1. (001)-oriented monoclinic IrNiO4 surface (P2/c), 10.0 Å thick layer: PBEsol (remark: doubtful) surface energy 1.32 J/m2
2. orthorhombic Fe5Ir (Cmmm): r2SCAN lattice constant a 4.121 Å, lattice constant b 8.756 Å, lattice constant c 4.106 Å, density 10.57 g/cm³, mean distance to the nearest neighbour 2.505 Å, shortest distance between two atoms 2.491 Å
3. hexagonal Ca2Zn2SiGe (P-6m2): r2SCAN density of states within about 0.2 eV of the Fermi level 0.199 states/eV per atom
4. cubic CaCu7O12 (Im-3), neutral missing copper atom (6-fold site), 40 atoms per supercell: PBEsol density of states within about 0.4 eV of the Fermi level 0.692 states/eV per atom
5. hexagonal TiNbCo6 (P-6m2): r2SCAN (remark: doubtful: the average over energy may be far from the value at the Fermi level itself, and can even change the other way) density of states within about 0.4 eV of the Fermi level 1.047 states/eV per atom
6. BaCa2Mg2In2 (R-3m): MS0 density of states within about 0.4 eV of the Fermi level 0.592 states/eV per atom
7. Zr2ZnAl, (010)-oriented slab, ≈8-Å-thick layer with the outermost Al substituted by Ga, indices in the ordered crystal's lattice basis: HSE06 calculated band gap 0.00 eV
8. orthorhombic Sr3Sn2O7 (Cmcm), silver atom occupying a tin lattice site, on 1 of 8 sublattice sites: HSE06 lattice constant a 20.38 Å, lattice constant b 5.812 Å, lattice constant c 5.724 Å, mean distance from the doped site to its 6 nearest neighbours 2.065 Å, change in volume per atom -0.067 %